Computed values

## hexagonal ordered GaSe0.5S0.5 (P63mc, No. 186)
G0W0 with the Wannier-Mott model (from r2SCAN) results
energy of the lowest direct exciton by G0W0 and the Bethe-Salpeter equation: 2.56 eV